Computed values

Calculations on GaPt (Pnma) with PBEsol yield an ω_log of 9.7 meV, a clean-limit London penetration depth of 38 nm, a superconducting coherence length in the clean limit of 3744 nm and a product λ⟨ω²⟩ of EPC constant and mean square phonon frequency of 82 meV².
With r²SCAN+rVV10, we obtain for YLuTe3 (R-3) a magnetic moment of 0.00 Bohr magnetons per atom.